Compound	Space group	Theory	Mean distance from the Na site to its first shell of neighbours [Å]
Na3Nb2S11	C2/c, #15	GGA-PBEsol	3.341
Na5BiO5	C2/m, #12	r²SCAN	2.325